Calculated properties

## monoclinic W$_{3}$TaS$_{7}$Se (Pm), neutral Se-on-W antisite (next to 5 S and 1 Se), 24-atom cell
optB88-vdW results
density of states within about 0.4 eV of the Fermi level: 0.376 states/eV per atom

## trigonal BiIn$_{2}$Ni$_{2}$ (P3m1)
MACE-MPA-0 (machine-learned potential) results
volume: 20.1 Å³ per atom

## orthorhombic Ga$_{2}$BN$_{2}$P (Imm2)
PBEsol results
hole mass (harmonic mean over directions): 0.343 m_e
shear modulus (Hill average): 110.3 GPa
Young's modulus (Hill average): 273.4 GPa
Poisson's ratio (Hill average): 0.239
longitudinal speed of sound in a polycrystal: 8.008 km/s
transverse speed of sound in a polycrystal: 4.689 km/s

## CuPt$_{2}$, film with its surfaces parallel to the (0001) planes, about 13 Å thick, with Ni for the outermost Pt
PBEsol results
work function: 5.02 eV

## monoclinic Ta$_{3}$Si$_{5}$C$_{8}$ (Pm), neutral Ta vacancy (site 2 of 3), 32-atom cell, from the pure elements
PBEsol results
formation energy: 2.70 eV

## monoclinic Bi$_{4}$TeSe$_{3}$S$_{2}$ (Cm)
PET-MAD-S 1.6+D3(BJ) (machine-learned potential) results
shear modulus (Hill average): 21.12 GPa
Young's modulus (Hill average): 52.85 GPa
highest zone-centre vibration of the computed cell: 206.5 cm⁻¹
energy of mixing from Bi2Te2S and Bi2Se2S in the C2/m structure: 0.922 meV/atom
Poisson's ratio (Hill average): 0.251

## tetragonal Cu$_{4}$MgCa$_{2}$(101) (I4/mcm), 6.0 Å film
HSE06 results
calculated band gap: 0.00 eV

## Li2InSbSe4 (I-4m2), (100) surface, 11.1 Å film
r2SCAN results
mean distance to the nearest neighbour: 2.660 Å
distance between the film's outermost nuclei: 9.101 Å
shortest distance between two atoms: 2.611 Å

## cubic ordered Hf$_{0.5}$Zr$_{0.5}$Cr$_{2}$ (F$\bar{4}$3m), neutral Hf vacancy, 24-atom cell, from the pure elements
MS2 results
remark: doubtful: it includes the strain energy of another functional's geometry
formation energy: 5.49 eV

## tetragonal Ga$_{2}$ZnTi$_{5}$(100) (I4/mmm), 4.0 Å film
r2SCAN results
work function: 3.95 eV

## Nb3VTe8, Sb substituting for Te (next to 2 Nb and 1 V) in a sheet, 12.5% Sb
WC results
remark: not the ground state
density of states within about 0.4 eV of the Fermi level: 0.652 states/eV per atom
spin polarisation near the Fermi level: 7.75 %
net spin moment of the cell: 2.139 μB
largest spin moment on one atom: 1.427 μB

## SnPb3 (I-42d)
MS2 results
calculated band gap: 0.00 eV

## rhombohedral Bi$_{2}$ScCa (R$\bar{3}$m)
SevenNet-l3i5 (machine-learned potential) results
lowest optical phonon at the zone centre (negative if imaginary): 60.66 cm⁻¹

## Cu3Au-type Cu$_{3}$Pd, Pd-site Ge, 1 in 8
BEEF-vdW results
density of states within about 0.4 eV of the Fermi level: 0.318 states/eV per atom

## trigonal Ga$_{3}$Se$_{2}$S (P3m1), S-site P (site 2 of 2), 1 in 6
r²SCAN+D3(BJ) results
lattice constant a: 3.714 Å
lattice constant c: 23.43 Å
mean distance from the doped site to its 3 nearest neighbours: 2.323 Å
change in volume per atom: -0.706 %

## B2NP (P-4m2)
TPSS results
remark: doubtful: it includes the strain energy of another functional's geometry
formation energy: -0.35 eV per atom

## orthorhombic CdZn$_{2}$S$_{3}$(110) (Cmc2$_{1}$), 5.8 Å film
SevenNet-0 (machine-learned potential) results
surface energy: 0.40 J/m²

## tetragonal In$_{2}$PBi(110) (I$\bar{4}$2d), 8.9 Å film
HISS+SOC results
calculated smallest direct gap: 1.153 eV

## tetragonal Sn$_{3}$GaIn$_{12}$ (P4/mmm), neutral In vacancy (site 5 of 5), 32-atom cell
r2SCAN results
density of states within about 0.4 eV of the Fermi level: 0.480 states/eV per atom

## Ti2NbTa2C5 (R-3m), Mg substituting for Ti, 1 in 8
HSE06 results
remark: doubtful: it includes the strain energy of another functional's geometry
substitution energy: 3.67 eV

## AgCrTe2 (R-3m)
PBEsol results
density of states within about 0.2 eV of the Fermi level: 0.184 states/eV per atom
mean Fermi velocity: 3.212 10⁵ m/s
spin polarisation near the Fermi level: 56.71 %
shear modulus (Hill average): 10.59 GPa
Young's modulus (Hill average): 29.61 GPa
elastic constant C11: 54.20 GPa

## K2HgGeSe4 (I-42m)
PET-OMat-S+D3(BJ) (machine-learned potential) results
lowest optical phonon at the zone centre (negative if imaginary): 36.67 cm⁻¹

## orthorhombic Pd$_{4}$BaB (Pnma), Pd-site Pt (11-fold site), 1 in 16
r2SCAN results
lattice constant a: 6.147 Å
lattice constant b: 5.642 Å
lattice constant c: 12.04 Å
mean distance from the doped site to its nearest neighbour: 2.125 Å
change in volume per atom: -0.038 %

## orthorhombic GaPt$_{3}$Sr$_{2}$Si$_{4}$ (C222), Si-site Al (site 1 of 3), 1 in 12
r²SCAN-L results
density of states within about 0.4 eV of the Fermi level: 0.384 states/eV per atom

## AgMnTiS4 (Imma), In substituting for Ti, 1 in 4
PBEsol results
substitution energy: 2.56 eV

## CaMg2Cu4 (I4/mmm), neutral Ca vacancy, 28-atom cell, from the pure elements
r²SCAN+D3(BJ)-ATM results
formation energy: 2.96 eV

## tetragonal Ni$_{3}$Co$_{2}$ (I4/mmm)
EAM (force field) results
volume: 11.8 Å³ per atom

## ordered W$_{0.5}$Mo$_{0.5}$, film with its surfaces parallel to the (100) planes, about 8 Å thick, with Ta for the outermost Mo
TASK results
density of states within about 0.2 eV of the Fermi level: 0.670 states/eV per atom

## Mn4CuS8 (F-43m)
PBEsol results
remark: not the ground state
lowest optical phonon at the zone centre (negative if imaginary): -195.1 cm⁻¹

## cubic TaTl$_{3}$S$_{4}$ (I$\bar{4}$3m), Ta-site Nb, 1 in 4
HSE06 results
remark: doubtful: it includes the strain energy of another functional's geometry
substitution energy: 0.16 eV

## WAl4 (Cm), Sn substituting for Al (site 2 of 7), 1 in 24
HSE06 results
substitution energy: 0.64 eV

## orthorhombic InAgSe$_{2}$(100) (Pna2$_{1}$), 14.6 Å film
HSE06 results
surface energy: 0.30 J/m²